Calculated properties

We ran r2SCAN on Cu4Mg2SiGeSe4S4 [Amm2, no. 38] and found that its CBM effective mass is 0.24 mₑ.
We ran r2SCAN on GaAl4As2Sb3 [Cm, no. 8] and found that its ΔH_f is -0.37 eV atom⁻¹.
When Sc2Pt4AlSi [Amm2, no. 38] is calculated with HSE06, the mean density of states in a window of roughly ±0.4 eV centred on E_F is 0.235 states/eV per atom.
When the (110) surface plane of Ta2Mo3 [P4/mmm, no. 123] (9.0 Å film) is calculated with PBEsol, the surface formation energy is 3.02 J/m².
When a Zn-on-Ca substitution (Zn_Ca) in LiCa3SbO6 [R-3c, no. 167] (1 in 12) is calculated with r2SCAN, the energy of substitution is 4.27 eV.
We ran r2SCAN on CsUTiTe5 [Pmma, no. 51] and found that its calculated bandgap energy is 0.00 eV.
When Ga5As4Sb [I-4] is calculated with PBEsol, the elastic stiffness c33 is 102.9 GPa, the elastic stiffness c44 is 51.07 GPa, the VRH Poisson's ratio is 0.244, the estimated Vickers hardness (empirical correlation) is 6.077 GPa, the isotropic aggregate V_P is 4.695 km s⁻¹ and the isotropic aggregate V_S is 2.733 km s⁻¹.
When a Cl-on-S substitution (Cl_S) (site 4 of 4) in Pb6SnS7 [Immm, no. 71] (1 in 14) is calculated with r2SCAN+SOC (remark: doubtful), the energy of substitution is -0.40 eV.
We ran SOGGA on a thin film exposing the (010) face of Au4CuGa (about 11 Å thick ({001} on the underlying tetragonal axes), with Pt for the outermost Au) and found that its mean density of states in a window of roughly ±0.2 eV centred on E_F is 0.376 states/eV per atom.
We ran PET-OMAD-S (machine-learned potential) on Sc2N [I4_1/amd, no. 141] and found that its elastic stiffness c44 is 60.25 GPa, its VRH Poisson's ratio is 0.246, its isotropic aggregate V_P is 7.319 km s⁻¹, its isotropic aggregate V_S is 4.246 km s⁻¹ and its Debye temperature from elastic constants is 560.8 K.
When Cu substituting for Ag in chalcopyrite AgGaSe2 [I-42d] (1 in 10) is calculated with r2SCAN, the energy of substitution is 0.01 eV.
When ScCo4Sn2Ge4 [I-42m, no. 121] is calculated with r2SCAN+rVV10, the mean density of states in a window of roughly ±0.4 eV centred on E_F is 0.485 states/eV per atom.
When a neutral Pd vacancy (V_Pd) in PtPdCu6 [P4/mmm, no. 123] (32-atom cell) is calculated with PBEsol, the mean density of states in a window of roughly ±0.4 eV centred on E_F is 0.409 states/eV per atom.
When a Sb-on-Cd substitution (Sb_Cd) in CdSnZn2Te4 [I-4, no. 82] (1 in 4) is calculated with SevenNet-0 (machine-learned potential), the energy of substitution is 1.20 eV.
When the (010) surface plane of Y6Rh5Cu [Cmmm, no. 65] (7.2 Å film) is calculated with N12 (remark: doubtful: it includes the strain energy of another functional's geometry), the surface formation energy is 1.45 J/m².
When the (101) surface plane of SmVO4 [I4_1/a, no. 88] (9.3 Å film) is calculated with PET-OMat-S (machine-learned potential), the surface formation energy is 0.85 J/m².